First-principles data

compound; symmetry; system; method; remark; result
ordered Cu₂Sb₀.₂₅As₀.₇₅; No. 38; -; r²SCAN; -; d_max from Cu to its first coordination shell 2.773 Å
RhCu₂Al₃; No. 42; at a pressure of 5 GPa; r²SCAN; -; "d_max from Cu to its first coordination shell 2.638 Å; volume strain ε_V -3.574 %"
Ag₂Cu₃AuSn₂; No. 6; (001)-plane biaxial strain: -1%; LDA; -; "d_max from Cu to its first coordination shell 3.029 Å; out-of-plane strain normal to (001) 1.530 %"
CuSbCl₂I₂; No. 156; at a pressure of 1 GPa; PBE+D3(BJ); doubtful; d_max from Cu to its first coordination shell 2.766 Å
PtCu2; C2/m; +3% biaxial strain in the (001) plane; PBE; -; "d_max from Cu to its first coordination shell 2.838 Å; out-of-plane strain normal to (001) -2.566 %"
RuCuGa₄; No. 47; -; LDA; -; d_max from Cu to its first coordination shell 2.534 Å
ScCu₃In₂O₆; No. 12; (001)-plane biaxial strain: -1.2%; PBEsol; -; "d_max from Cu to its first coordination shell 1.829 Å; out-of-plane strain normal to (001) 0.774 %"
AuCuSn₂; No. 58; -2% uniaxial deformation along [010]; r²SCAN; -; d_max from Cu to its first coordination shell 2.865 Å
Na₃CuO₂; No. 72; (001)-plane biaxial strain: -1.6%; PBEsol; -; "d_max from Cu to its first coordination shell 1.860 Å; out-of-plane strain normal to (001) 1.082 %"
CuSn3; C2/m; at 4 GPa; PBEsol; -; "d_max from Cu to its first coordination shell 2.648 Å; volume strain ε_V -5.335 %"
Ti3WIrCu5; Amm2; at 6 GPa; r²SCAN; -; "d_max from Cu to its first coordination shell 3.069 Å; volume strain ε_V -2.980 %"
Ag3Cu2NiSn2; Pm; -0.75% biaxial strain in the (001) plane; PBE; -; "d_max from Cu to its first coordination shell 3.069 Å; out-of-plane strain normal to (001) 1.000 %"
In₃Cu₅O₄; No. 8; at a pressure of 7.5 GPa; r²SCAN; -; "d_max from Cu to its first coordination shell 1.870 Å; volume strain ε_V -8.201 %"
Ag₂CuSn; No. 31; (100)-plane biaxial strain: -0.8%; PBEsol; -; "d_max from Cu to its first coordination shell 2.922 Å; out-of-plane strain normal to (100) 0.918 %"
CuSbS2; Pnma; +0.5% uniaxial strain along [001]; PBEsol; -; "d_max from Cu to its first coordination shell 2.289 Å; mean transverse strain ε_trans -0.140 %"
IrNi₅Cu₂Al₈; No. 65; (001)-plane biaxial strain: -1%; PBEsol; -; "d_max from Cu to its first coordination shell 2.523 Å; out-of-plane strain normal to (001) 0.713 %"
Cu₂NiSn; No. 38; +2.4% uniaxial deformation along [010]; PBEsol; -; "d_max from Cu to its first coordination shell 3.035 Å; mean transverse strain ε_trans -0.843 %"
Ti₂NiCu; No. 11; -0.75% uniaxial deformation along [001]; LDA; -; "d_max from Cu to its first coordination shell 2.604 Å; mean transverse strain ε_trans 0.251 %"
CoNiCu₂; No. 25; -; PBE; -; d_max from Cu to its first coordination shell 2.640 Å
cuprous chromite (CuCrO₂); No. 12; at a pressure of 5 GPa; PBEsol; -; "d_max from Cu to its first coordination shell 1.829 Å; volume strain ε_V -3.392 %"
Cu2CdSnO4; C2/m; -2% biaxial strain in the (001) plane; PBEsol; doubtful; d_max from Cu to its first coordination shell 1.831 Å
Cu6AlGe; Pmm2; +2% biaxial strain in the (100) plane; PBEsol; -; "d_max from Cu to its first coordination shell 2.680 Å; out-of-plane strain normal to (100) -1.537 %"
PtCu₃; No. 12; (100)-plane biaxial strain: -2.25%; r²SCAN; -; "d_max from Cu to its first coordination shell 2.671 Å; out-of-plane strain normal to (100) 1.907 %"
PtAgCuAl; No. 47; -; PBE; -; d_max from Cu to its first coordination shell 2.858 Å